At the DFT-r2SCAN level, tetragonal TiNi14Cu in No. 123 shows a magnetization of 0.54 T and a spin polarization at E_F of -72 %.